We ran DFT-HSE06 on Ca incorporated on the Hf sublattice paired with Si incorporated on the Hf sublattice in baddeleyite-type HfO2 (charge -1, spin 1/2, about C1 symmetry, nucleus: Hf with 7 O at 2.02 to 2.33 Å, 3.54 Å from the atom with the most spin) (remark: this charge is never the stable one; the isotropic part lacks core polarization) and found that its principal ¹⁷⁷Hf hyperfine value (smallest in size) is -8.31 MHz, its principal ¹⁷⁷Hf hyperfine value (middle in size) is -10.1 MHz and its principal ¹⁷⁷Hf hyperfine value (largest in size) is -10.7 MHz.
We ran DFT-HSE06 on Sc incorporated on the Hf sublattice paired with Y incorporated on the Zr sublattice in ordered Hf0.5Zr0.5O2 in Pc, #7 (polar orthorhombic phase, Hf and Zr in alternate (001) planes, charge -1, spin 1/2, about C1 symmetry, nucleus: Hf with 7 O at 2.04 to 2.22 Å, 2.17 Å from the atom with the most spin) (remark: this charge is never the stable one; the isotropic part lacks core polarization) and found that its principal ¹⁷⁷Hf hyperfine value (smallest in size) is -17.9 MHz, its principal ¹⁷⁷Hf hyperfine value (middle in size) is -19.2 MHz and its principal ¹⁷⁷Hf hyperfine value (largest in size) is -20.6 MHz.